{"formula": "Zr2SnB", "sg": "R-3m, No. 166", "xc": "RPA@r²SCAN", "ΔE_f [eV atom⁻¹]": -0.64}